DFT results

S on Ti sites of the (131) twin boundary in the C54 polymorph of TiSi2, 1.37 solute atoms per nm², with a the shortest axis and c the longest / DFT (PBEsol) (remark: not checked against measurements) / most-stable-site segregation energy, bulk TiSi2 same-site reference, negative when bound: -0.99 eV